Calculated properties

BaCuGeF in P4/nmm (wavelength: 633, thickness: 10) was studied in PBEsol, where its b* equals -10, its CIE 1976 a,b chroma equals 13, its solar absorptance αs (flat surface) equals 58 %, its visible light transmittance of a 10 nm thick film equals 51 % and its hyperbolic bandwidth equals 0.95 eV.
In2NbS2 in R3m, rhombohedral (wavelength: 633, thickness: 10) was studied in r2SCAN, where its b* equals 1, its CIE 1976 a,b chroma equals 11, its solar absorptance αs (flat surface) equals 38 %, its visible light transmittance of a 10 nm thick film equals 48 % and its hyperbolic bandwidth equals 0.61 eV.
Ta2N3 in P-4m2 (wavelength: 633, thickness: 10) was studied in PBEsol, where its b* equals -3, its CIE 1976 a,b chroma equals 3, its solar absorptance αs (flat surface) equals 60 %, its visible light transmittance of a 10 nm thick film equals 45 % and its hyperbolic bandwidth equals 0.64 eV.
Within r2SCAN, AcTe2 in P4/nmm, tetragonal (wavelength: 633, thickness: 10) is found to have a b* of -7, a CIE 1976 a,b chroma of 15, a solar absorptance αs (flat surface) of 53 %, a light transmittance τv of a layer of thickness 10 nm under daylight illumination of 78 %, a hyperbolic bandwidth of 1.53 eV and a reflectivity difference ΔR between polarisations at λ = 633 nm of 2 points.
MgHf2N3 in P-3m1, trigonal (wavelength: 633, thickness: 10) was studied in PBEsol, where its b* equals -8, its CIE 1976 a,b chroma equals 16, its solar absorptance αs (flat surface) equals 55 %, its light transmittance τv of a layer of thickness 10 nm under daylight illumination equals 61 %, its hyperbolic bandwidth equals 0.81 eV and its reflectivity difference ΔR between polarisations at λ = 633 nm equals 35 points.
Within r2SCAN, Sn5Sb4Te3 in P3m1, trigonal (wavelength: 633, thickness: 10) is found to have a b* of -1, a CIE 1976 a,b chroma of 2, a solar absorptance αs (flat surface) of 23 %, a light transmittance τv of a layer of thickness 10 nm under daylight illumination of 12 %, a hyperbolic bandwidth of 0.00 eV and a reflectivity difference ΔR between polarisations at λ = 633 nm of 1 points.
SrAs in R-3m, rhombohedral (wavelength: 633, thickness: 10) was studied in r2SCAN+rVV10, where its b* equals 4, its CIE 1976 a,b chroma equals 4, its solar absorptance αs (flat surface) equals 66 %, its light transmittance τv of a layer of thickness 10 nm under daylight illumination equals 68 %, its hyperbolic bandwidth equals 0.84 eV and its reflectivity difference ΔR between polarisations at λ = 633 nm equals 60 points.
Li6Co7Al16 in Fm-3m (wavelength: 633, thickness: 10) was studied in PBEsol, where its b* equals -9, its CIE 1976 a,b chroma equals 10, its solar absorptance αs (flat surface) equals 45 %, its light transmittance τv of a layer of thickness 10 nm under daylight illumination equals 35 %, its hyperbolic bandwidth equals 0.00 eV and its reflectivity difference ΔR between polarisations at λ = 633 nm equals 0 points.
BaMg2In2 in I4/mmm, tetragonal (wavelength: 300, thickness: 10) was studied in PBEsol, where its b* equals 6, its CIE 1976 a,b chroma equals 7, its solar absorptance αs (flat surface) equals 40 %, its light transmittance τv of a layer of thickness 10 nm under daylight illumination equals 31 %, its hyperbolic bandwidth equals 0.00 eV and its reflectivity difference ΔR between polarisations at λ = 300 nm equals 5 points.
Within r2SCAN, NaGa4 in I4/mmm, tetragonal (wavelength: 221, thickness: 10) is found to have a b* of -2, a CIE 1976 a,b chroma of 2, a solar absorptance αs (flat surface) of 38 %, a light transmittance τv of a layer of thickness 10 nm under daylight illumination of 19 %, a hyperbolic bandwidth of 0.06 eV and a reflectivity difference ΔR between polarisations at λ = 221 nm of 5 points.
MgAlGe in P4/nmm, tetragonal (wavelength: 250, thickness: 10) was studied in PBEsol, where its b* equals -9, its CIE 1976 a,b chroma equals 11, its solar absorptance αs (flat surface) equals 30 %, its light transmittance τv of a layer of thickness 10 nm under daylight illumination equals 12 %, its hyperbolic bandwidth equals 0.00 eV and its reflectivity difference ΔR between polarisations at λ = 250 nm equals 3 points.
CsMg2Bi2 in I4/mmm, tetragonal (wavelength: 1550, thickness: 10) was studied in r2SCAN, where its b* equals -11, its CIE 1976 a,b chroma equals 15, its solar absorptance αs (flat surface) equals 67 %, its light transmittance τv of a layer of thickness 10 nm under daylight illumination equals 65 %, its hyperbolic bandwidth equals 0.00 eV and its reflectivity difference ΔR between polarisations at λ = 1550 nm equals 34 points.